First-principles data

Compound  System  Functional  Remark  Result
hydroxylated monoclinic HfO2(001), with 7.6 bridging OH per nm²  C atom (in C11H24N3Zr; bonded to H, 2 C and Zr) of reacted ZrCp(NMe2)3 (turned into C11H24N3Zr (with H from the slab, on Hf and O)), coverage 0.95 per nm²  HSE06 ΔSCF on r²SCAN+rVV10 geometries  not checked against measurements; other products may be lower  C 1s binding energy shift with respect to C bonded to H, 2 C and Zr in the free CpZr(NMe2)3 molecule -1.34 eV
dried amorphous SiO2, with strained, exposed Si and 1.4 free OH per nm²  C atom (bonded to H, 2 C and Ru, and to Si of the surface) of intact adsorbed (benzene)(1,3-cyclohexadiene)ruthenium, coverage 0.69 per nm²  PBEsol ΔSCF on r²SCAN+rVV10 geometries  not checked against measurements; one small patch, and a learned potential made the glass; the surface is metastable, as it has a lower form  core-level C 1s binding-energy shift (relative to C bonded to H, 2 C and Ru in gaseous Ru(C6H6)(chd), 1.43, 1.52 and 2.16 Å from its heavy neighbours) 1.84 eV